| Compound | System | Method | Remark | Bond-breaking Mo···H distance [Å] | Mayer bond order for the Mo-H bond being cleaved | Bond-breaking H···O distance [Å] | Mayer bond order for the H-O bond being cleaved | r(Mo–O) for the bond being formed [Å] | Mayer bond order of the forming Mo-O bond |
|---|---|---|---|---|---|---|---|---|---|
| transition state of the gas-phase protolysis MoH2Cp2 + CH3CH2OH → MoH(CH3CH2O)Cp2 + H2 | on the singlet surface | ωB97X-D3(BJ) | - | 2.40 | 0.36 | 1.29 | 0.30 | 2.64 | 0.32 |
| transition state of the gas-phase reaction MoH2Cp2 + Si(OOH)(OSiH3)3 → MoH(OOSi(OSiH3)3)Cp2 + H2 | singlet path; second reactant: a molecular model of a hydroperoxide; surface modeled: silica | ωB97X-D3(BJ) | another of the model's groups binds in the highest saddle, which may lie too low | 2.39 | 0.21 | 1.96 | 0.00 | 2.78 | 0.14 |